Task: estimate the r2SCAN-L result for MgPd4Sn2 (R-3m).
Answer: density of states within about 0.2 eV of the Fermi level 0.464 states/eV per atom

Q: What does DFT-LDA give for Y3PSb2 (I4/mmm)?
A: The density of states within about 0.2 eV of the Fermi level is 0.140 states/eV per atom.

Task: estimate the WC result for hexagonal thallium cobalt trichloride (P6_3/mmc, hexagonal).
Answer: density of states within about 0.2 eV of the Fermi level 0.915 states/eV per atom, spin polarisation near the Fermi level -99.76 % and largest spin moment on one atom 2.416 μB

Q: What does r2SCAN+SOC give for tetragonal Ag3Cu (P4/nmm, tetragonal)?
A: The density of states within about 0.2 eV of the Fermi level is 0.273 states/eV per atom.

Task: estimate the TM result for tetragonal IrRh2Pt (110) (P4/mmm, tetragonal) (5.7 Å film).
Answer: density of states within about 0.2 eV of the Fermi level 1.443 states/eV per atom

Task: estimate the GGA-PBEsol result for tetragonal Sc2Ag3 (110) (I4/mmm, tetragonal) (9.8 Å film).
Answer: density of states within about 0.2 eV of the Fermi level 0.833 states/eV per atom

Task: estimate the r2SCAN+SOC result for orthorhombic Nb3MoRu (Cmcm, orthorhombic).
Answer: density of states within about 0.2 eV of the Fermi level 0.407 states/eV per atom

Task: estimate the N12 result for tetragonal Ca3Zn2Ga (P4/mmm, tetragonal).
Answer: density of states within about 0.2 eV of the Fermi level 0.544 states/eV per atom

Task: estimate the GGA-PBEsol result for AuNi3Sn3 (Cm).
Answer: density of states within about 0.2 eV of the Fermi level 0.460 states/eV per atom, shear modulus (Hill average) 40.56 GPa, Young's modulus (Hill average) 109.4 GPa, Poisson's ratio (Hill average) 0.349, longitudinal speed of sound in a polycrystal 4.136 km/s and transverse speed of sound in a polycrystal 1.992 km/s

Task: estimate the r²SCAN result for tetragonal LaOsGe3 (100) (I4mm, tetragonal) (13.2 Å film).
Answer: density of states within about 0.2 eV of the Fermi level 0.418 states/eV per atom

Q: What does GGA-PBEsol give for the (010) surface of MnP-type WP (Pnma) (6.5 Å film)?
A: The density of states within about 0.2 eV of the Fermi level is 0.641 states/eV per atom.

Task: estimate the HSE result for orthorhombic Co4Ni (010) (Immm, orthorhombic) (7.0 Å film) (remark: doubtful: the cells may be in different spin or electronic states, so their differences needn't come from the stated change).
Answer: density of states within about 0.2 eV of the Fermi level 0.206 states/eV per atom, spin polarisation near the Fermi level 5.33 % and largest spin moment on one atom 2.097 μB

Task: estimate the HSEsol result for monoclinic La6NO5 (010) (C2/m, monoclinic) (16.3 Å film).
Answer: density of states within about 0.2 eV of the Fermi level 0.462 states/eV per atom

Q: What does DFT-LDA give for tetragonal V8Mo (100) (I4/mmm, tetragonal) (17.9 Å film)?
A: The density of states within about 0.2 eV of the Fermi level is 1.357 states/eV per atom.

Task: estimate the r²SCAN result for a (10-10) film of MgCu3Zn2 (about 11 Å thick).
Answer: density of states within about 0.2 eV of the Fermi level 0.346 states/eV per atom

Q: What does r²SCAN give for tetragonal Fe4Co3Pd (100) (I4/mmm, tetragonal) (5.8 Å film)?
A: The density of states within about 0.2 eV of the Fermi level is 0.512 states/eV per atom, the spin polarisation near the Fermi level is -65.75 % and the largest spin moment on one atom is 3.274 μB.

Q: What does TASK give for tetragonal RuPt2Ni2Al5 (110) (P4mm, tetragonal) (8.5 Å film)?
A: The density of states within about 0.2 eV of the Fermi level is 0.394 states/eV per atom.

Q: What does HISS give for CrB-type ScGa (100) (7.9 Å film)?
A: The density of states within about 0.2 eV of the Fermi level is 0.719 states/eV per atom.

Q: What does GGA-PBEsol give for trigonal Nb2CuCS2 (P3m1, trigonal)?
A: The density of states within about 0.2 eV of the Fermi level is 0.279 states/eV per atom.

Q: What does v2-sregTM give for tetragonal Zr2RuPd (P4/mmm, tetragonal)?
A: The density of states within about 0.2 eV of the Fermi level is 0.831 states/eV per atom and the mean Fermi velocity is 4.221 10⁵ m/s.

Task: estimate the TM result for Mg2YAu2 (I4/mmm).
Answer: density of states within about 0.2 eV of the Fermi level 0.534 states/eV per atom

Q: What does GGA-PBEsol give for hexagonal Mg2PdAl (0001) (P6_3/mmc, hexagonal) (12.9 Å film) (remark: doubtful)?
A: The density of states within about 0.2 eV of the Fermi level is 0.349 states/eV per atom.

Task: estimate the GGA-PBEsol result for monoclinic Mg3Rh2Zn4 (C2/m, monoclinic).
Answer: density of states within about 0.2 eV of the Fermi level 0.351 states/eV per atom

Task: estimate the DFT-LDA result for a slab cut parallel to the (110) plane of TiTaMnIr (about 9 Å thick).
Answer: density of states within about 0.2 eV of the Fermi level 0.694 states/eV per atom